Simulation summary

At the ωB97M(2)//PBE0-D3(BJ) level, the gas-phase reaction TiCp2HCl → TiCp2 + HCl (remark: not checked against measurements) shows a ΔH(298 K) of reaction of 217.0 kJ mol⁻¹.
According to HSE06 on r2SCAN geometries, a Zn atom (bonded to 4 O at 1.94 to 2.13 Å) in amorphous mixed oxide of indium, gallium and zinc in the atomic proportions 1:1:4 (defect-free quenched configuration #1) (remark: such values missed their lab check; a learned potential made the glass) has a ⁶⁷Zn quadrupolar coupling constant C_Q of 18.2 MHz.
At the RPBE ΔSCF on r2SCAN+rVV10 geometries level, a C atom (in C2H5Al; bonded to 3 H and C) of reacted AlEt3 (split into C2H5Al (on W) and 2 × C2H5 (on W)) on bare W(110) (coverage 0.88 per nm²) (remark: its lab check passed, but had no case like this; other products may be lower; the hole is probably overscreened in this small cell; a charge-transfer final state, so the main line may lie higher) shows an EB(C 1s) (EF = 0, calibrated to one experimental line) of 285.15 eV.
At the harmonic transition-state theory on RPBE//rev-vdW-DF2 level, the reaction Mo(C6H6)2* → Mo(cyclo[CCHCHCHCHCH])(C6H6)* + H* on Mo(110) precovered with 11.4 H per nm² (in-plane cell area 1.75 nm²) (remark: the barrier may be too high, as the path starts above the reactants' lowest state; may be too fast, as any rise to the separated fragments isn't counted; the reactant is unbound in this method, so this means little) shows a log10(k1/s⁻¹), forward step, T = 200 °C of 8.0, a log10(k1/s⁻¹), forward step, T = 300 °C of 8.8 and a log10(k1/s⁻¹), forward step, T = 400 °C of 9.4.
At the transition-state theory on optB88-vdW//r2SCAN+rVV10 level, benzenethiol adsorbed on pristine (100) surface of TiN (A = 1.16 nm² per cell) (remark: not checked against measurements) shows an Arrhenius activation energy Ea,des for desorption of the intact molecule, T = 250 °C of 1.09 eV, a log10 of the first-order rate constant for molecular desorption in s⁻¹ at 150 °C of 4.5, a log10 of the first-order rate constant for molecular desorption in s⁻¹ at 250 °C of 7.0, a log10 of the first-order rate constant for molecular desorption in s⁻¹ at 350 °C of 8.6 and a log10 of the first-order rate constant for molecular desorption in s⁻¹ at 450 °C of 9.8.
According to RPBE//rev-vdW-DF2, an adlayer of atomic F on Co/Si-terminated CoSi2(110) (1.21 nm² cell) (remark: not checked against measurements; the surface itself rearranges; may be far too high, as forms that rebuild the surface were set aside) has an average formation energy per adsorbate with respect to F₂ gas, 14.8 adsorbates/nm² of -3.28 eV, an average formation energy per adsorbate with respect to F₂ gas, 16.5 adsorbates/nm² of -3.20 eV and an average formation energy per adsorbate with respect to F₂ gas, 17.3 adsorbates/nm² of -3.08 eV.
At the r²SCAN level, a Ga atom (neighbours O at 1.83, 1.87 and 1.90 Å; H at 1.55 Å; nearest metal Ga at 3.16 Å; 1.55 Å from the defect) at an O vacancy holding two H (charge 0; as two H on metals; the missing O was bonded to 1 In, 2 Ga and 1 Zn; nearest metals Ga at 1.8 Å, Ga at 2.1 Å, In at 2.1 Å, Zn at 2.6 Å and Zn at 3.6 Å) in amorphous mixed oxide of indium, gallium and zinc in the atomic proportions 1:2:1 (remark: not checked against measurements; a learned potential made the glass; with the core hole its sign may differ) shows an initial-state Ga 1s core-level shift (CLS) from the mean Ga binding energy in the defect-free film of -0.26 eV and an initial-state Ga 1s core-level binding energy shift relative to the same atom in the defect-free structure of -0.16 eV.
According to B2GP-PLYP-D3(BJ)//ωB97X-D3(BJ), the gas-phase ion-pair formation e⁻ + Al(EtCp)Me → Al(EtCp)⁺ + CH3⁻ + e⁻ (remark: not checked against measurements) has a thermodynamic threshold energy at 0 K of 8.43 eV.
At the B3LYP-D4/C-PCM level, the intermediate in the aqueous cleavage of the Si-N bond of Si(OH)-NH at a corner of the cage Si4(NH)6, whose other corners bear H (a cluster model of silicon nitride) by H3PO4 (3 further explicit waters, etchant at 1 mol/L, associative path; at this point: adduct) shows a Si-N bond distance (bond to the leaving group) of 2.160 angstrom.
According to transition-state theory on r2SCAN+rVV10, the reaction Ru(tmm)(CO)3 → C7H5O3Ru* + H* (by C-H scission; Ru(tmm)(CO)3 = tricarbonyl(trimethylenemethane)ruthenium) on Cu2O(100) with 5.6 bridging OH per nm² (a model of copper's native oxide) (1.43 nm² cell, gas at 10 Pa) (remark: this method missed its lab check on sticking probabilities; a by-product's leaving isn't counted; a lower path may exist; the product can fall back, so it assumes a further step that takes 1 s; with estimated vibrations) has a log10 of the site-normalized net reaction rate in s⁻¹ at 150 °C, with competing channels neglected of -10.7, a log10 of the site-normalized net reaction rate in s⁻¹ at 250 °C, with competing channels neglected of -11.0, a log10 of the site-normalized net reaction rate in s⁻¹ at 350 °C, with competing channels neglected of -11.4 and a log10 of the site-normalized net reaction rate in s⁻¹ at 450 °C, with competing channels neglected of -11.7.
At the r²SCAN level, a Ga atom (bonded to 4 O; 3.82 Å from the defect) at an O vacancy holding one H (charge -1; as H on metal; the missing O was bonded to 3 In and 1 Ga; nearest metals In at 2.1 Å, In at 2.3 Å, Ga at 2.4 Å, In at 2.6 Å and Ga at 3.7 Å) in amorphous InGaZnO₄ (remark: not checked against measurements; a learned potential made the glass; metals trap two of the electrons, and in HSE06 such forms are almost never as stable as charge +1; without the cell's charged background, about 0.2 eV higher per unit of positive charge; with the core hole its sign may differ) shows an initial-state Ga 1s core-level shift (CLS) from the mean Ga binding energy in the defect-free film of 0.04 eV and an initial-state Ga 1s core-level binding energy shift relative to the same atom in the defect-free structure of -0.12 eV.
At the r²SCAN level, a Zn atom (bonded to 5 O; to 4 O without the defect; 3.43 Å from the defect) at an O vacancy holding one H (charge -1; as H on metal; the missing O was bonded to 2 Ga and 2 Zn; nearest metals Ga at 1.3 Å, Zn at 1.8 Å, Zn at 2.0 Å, Zn at 3.1 Å and Ga at 3.6 Å) in amorphous mixed oxide of indium, gallium and zinc in the atomic proportions 1:3:6 (remark: not checked against measurements; a learned potential made the glass; metals trap two of the electrons, and in HSE06 such forms are almost never as stable as charge +1; includes a lasting rearrangement of the glass; without the cell's charged background, about 0.2 eV higher per unit of positive charge; with the core hole its sign may differ) shows an initial-state Zn 1s core-level shift (CLS) from the mean Zn binding energy in the defect-free film of 0.01 eV and an initial-state Zn 1s core-level binding energy shift relative to the same atom in the defect-free structure of -0.30 eV.
According to rev-vdW-DF2 on r2SCAN+rVV10 geometries, an isolated Ti atom on suspended single-layer h-BN containing a V_B, strained 4% biaxially in tension (remark: the same calculation in r2SCAN+rVV10 missed its lab check) has an adsorption energy at the most stable site, relative to the isolated atom (positive = bound) of 12.23 eV, an energy at the penetration transition state, referenced to the free atom of -11.58 eV, an energy change from an adatom on the pristine sheet to the most stable site of -11.11 eV and an energy difference between the penetration transition state and an adatom on the pristine sheet, positive if the transition state is higher of -10.46 eV.
According to r2SCAN ΔSCF on r2SCAN+rVV10 geometries, a Cl atom (bonded to Al) of intact adsorbed AlCl3 on bare β-Si3N4(0001) (coverage 0.67 per nm²) (remark: not checked against measurements; the surface is metastable, as it has a lower form; at best metastable, as a reacted form is lower) has a Cl 2p3/2 core-level shift (CLS) from the line of Cl bound to Al in gas-phase AlCl₃ of -0.97 eV, an initial-state part of BE(Cl 2p3/2) − BE(2p3/2 of Al-bonded Cl in AlCl₃ gas) of 0.16 eV and a final-state contribution to the Cl 2p3/2 core-level shift relative to Cl bonded to Al in gas-phase AlCl₃ of -1.13 eV.
At the transition-state theory on rev-vdW-DF2//r2SCAN+rVV10 level, the reaction I* + H* → HI(g) (recombinative desorption) at the two atoms of one dimer (Ge-I and Ge-H) on otherwise clean Si(001)-2×1 (2.36 nm² cell) (remark: r2SCAN+rVV10 missed its lab check on barriers; the products lie above the transition state) shows a log10 of the rate constant in s⁻¹ at 400 °C of 2.7, a log10 of the rate constant in s⁻¹ at 600 °C of 5.2, a log10 of the rate constant in s⁻¹ at 800 °C of 6.7 and a log10 of the rate constant in s⁻¹ at 1000 °C of 7.8.
According to ωB97M-V//ωB97X-D3(BJ), gaseous FeCp(OH) (name: (cyclopentadienyl)(hydroxo)iron) (remark: not checked against measurements; a ground state's spin is unsure; spin-contaminated) has an adiabatic IP of 7.95 eV.
According to r2SCAN+rVV10, the band of the symmetric Si-H stretch of SiH3 bonded to Si (one mode per cell) at the reacting site after the step SiH4(g) → SiH3* + H* (at the two atoms of one dimer (bare Si and bare Si)) on silicon (001) (clean, 2x1 reconstruction) (in-plane cell area of 2.4 nm²) (remark: the product may have lower forms) has an ω_harm of 2194 cm^-1, an anharmonic frequency (Morse estimate) of 2117 cm^-1 and a harmonic wavenumber ν̃ of the deuterated analogue (D instead of H) of 1562 cm^-1.
At the DLPNO-CCSD(T)/CBS//B3LYP-D4 plus ωB97M-V/SMD solvation level, Ge–O bond cleavage in GeH₂(SiH₃)-OH (a cluster model of SiGe) by F⁻ in aqueous solution (microsolvated by 3 extra waters, 1 mol/L etchant, associative route) (remark: this method missed its lab check; no saddle was found, so a constrained structure stands in for it) shows a Gibbs energy of activation Δ‡G for TS1 measured from the isolated reactants (formation of the Ge-F bond, 25 °C) of 47.9 kJ mol⁻¹ and a ΔG(separated reactants → Ge-O cleavage TS3) at 25 °C of 90.5 kJ mol⁻¹.
At the DD-r2SCAN level, a defect pair of Zn on the Al site and O on the N site in AlN (lowest-energy structure taken separately for each charge) (remark: not checked against measurements) shows an E(0/+) - E_VBM of 0.67 eV, a shift per unit pressure of the (+1/0) defect level measured from the valence band edge, ET − EV of -2 meV/GPa and a pressure coefficient of the depth of the (+1/0) charge transition level below the conduction band edge of 46 meV/GPa.
At the harmonic transition-state theory on RPBE//rev-vdW-DF2 level, the reaction Si3H8* → SiH3SiHSiH3* + H* on Si-terminated C54-TiSi2(111) (remark: it probably has a faster way to split) shows a log10 of the reverse rate coefficient in s⁻¹ per surface site at 300 °C, for unit coverages of the reacting species of 8.0 and a log10 of the reactive uptake coefficient per gas-surface collision at T = 300 °C of -8.9.
At the PBEsol + Boltzmann transport with a constant mean free path level, Y3Ir (space group Pnma) (r2SCAN structure, axes c < a < b) (remark: the same calculation in r2SCAN missed its lab check) shows a 1/(e·abs(mean RH)) at 295 K of 6.28 ×10²² cm⁻³ and a carrier Hall mobility normalised to a mean free path of 1 nm at 295 K of 0.302 cm2/V·s.
According to r2SCAN+rVV10, imidazole adsorbed on hydroxylated α-Al2O3(0001), with 15.3 bridging OH per nm² (molecularly adsorbed at 0.73 per nm²) has a net atoms-in-molecules (Bader) charge on the adsorbate of 0.01 e and an E_vac(after adsorption) − E_vac(before adsorption) of 0.39 eV.
At the optB88-vdW//rev-vdW-DF2 level, an adlayer of RuCp on Al-terminated RuAl(100) (in-plane cell area 1.61 nm²) (remark: not checked against measurements; a forced packing, past saturation; the program warned about an electronic state) shows an E_f per adsorbate at 5.6 nm⁻² (average, referenced to Ru(s), CH₄(g) and H₂(g)) of 6.55 eV.
According to DLPNO-CCSD(T)/CBS//B3LYP-D4 plus ωB97M-V/SMD solvation, the aqueous reaction H2O + SiF3(OAs(OH)2) → As(OH)3 + SiF3(OH) (undissociated molecules at 1 mol/L in pure water, no explicit solvent) (remark: checked against only a few measurements) has a Gibbs free energy of reaction at 25 °C of -4.2 kJ mol⁻¹.